Simulation summary

Within vdW-DF-cx, a V_Pt× center in Pt₂RhSc (No. 123) (32-atom cell) is found to have a density of states within about 0.4 eV of the Fermi level of 0.835 states/eV per atom.

the Y₂MgF₈ (001) surface (No. 12) (12.9 Å film) was studied in LDA, where its ionization energy equals 8.23 eV.